AgAl5 in Pmmm / MS-B86bl / average DOS within approximately ±0.2 eV of the Fermi level 0.369 states/eV per atom
CoCuSn2 in I-4m2 / PBEsol+SOC / average DOS within approximately ±0.2 eV of the Fermi level 0.645 states/eV per atom / maximum atom-resolved spin moment 0.798 Bohr magnetons / maximum absolute m_orb over all atomic sites 0.082 Bohr magnetons
Ag2PdY3 in P-3m1 / OFR2 / average DOS within approximately ±0.2 eV of the Fermi level 0.653 states/eV per atom
BiCsN in C2/m, ε_biax = +2% in the (010) plane / AM05 / average DOS within approximately ±0.2 eV of the Fermi level 0.627 states/eV per atom